Computed values

PBEsol+DMFT gives Pd3Cu2Sb in Cmmm, #65 a theoretical bandgap of 0.00 eV.